First-principles data

Q: What does DFT-r2SCAN give for KTaF6 in P42/mcm?
A: The atomisation energy per atom including spin-orbit effects is 5.22 eV per atom.

Task: estimate the DFT-r2SCAN result for monoclinic tantala in P2/m.
Answer: atomisation energy per atom including spin-orbit effects 7.24 eV per atom
As measured, Ta2O5 (phase not stated) has a cohesive energy of 7.16 eV per atom (atomization enthalpy at 298 K, from measured heats, thermochemical cycle).

Task: estimate the DFT-r2SCAN result for Rb3LiOsO4 in C2/c.
Answer: atomisation energy per atom including spin-orbit effects 4.10 eV per atom

Q: What does r2SCAN+rVV10 give for KNaWS4 in P21/m?
A: The atomisation energy per atom including spin-orbit effects is 4.23 eV per atom.

Task: estimate the DFT-r2SCAN result for orthorhombic KO₁₃P₄Ta in P2₁2₁2₁.
Answer: atomisation energy per atom including spin-orbit effects 5.59 eV per atom

Task: estimate the DFT-r2SCAN result for orthorhombic HfN₃Ta in Pnma.
Answer: atomisation energy per atom including spin-orbit effects 7.06 eV per atom

Task: estimate the DFT-r2SCAN result for Hf4NiIr3 in I4/mmm.
Answer: atomisation energy per atom including spin-orbit effects 6.82 eV per atom

Task: estimate the DFT-r2SCAN result for Y6TaO12 in R-3.
Answer: atomisation energy per atom including spin-orbit effects 7.14 eV per atom

Q: What does r2SCAN+rVV10 give for orthorhombic Cl₂F₂Os in Cmmm?
A: The atomisation energy per atom including spin-orbit effects is 3.84 eV per atom.

Task: estimate the DFT-r2SCAN result for tetragonal ordered Hf₀.₅Ti₀.₅O₂ in I4₁/a.
Answer: atomisation energy per atom including spin-orbit effects 7.21 eV per atom

Task: estimate the r2SCAN+rVV10 result for triclinic PtC₁₀N₂H₈Cl₂F₂ in P1̄.
Answer: atomisation energy per atom including spin-orbit effects 4.89 eV per atom

Q: What does r2SCAN+rVV10 give for HfZr3S8 in R-3m?
A: The atomisation energy per atom including spin-orbit effects is 5.82 eV per atom.

Task: estimate the r2SCAN+rVV10 result for triclinic Cl₈H₂HfK in P1̄.
Answer: atomisation energy per atom including spin-orbit effects 3.31 eV per atom

Q: What does DFT-r2SCAN give for RbOsNbO6 in Cm?
A: The atomisation energy per atom including spin-orbit effects is 5.56 eV per atom.

Q: What does DFT-r2SCAN give for Na3WH8 in I-42m?
A: The atomisation energy per atom including spin-orbit effects is 2.68 eV per atom.

Q: What does DFT-r2SCAN give for monoclinic F₈Na₂PtRb in P2/m?
A: The atomisation energy per atom including spin-orbit effects is 3.49 eV per atom.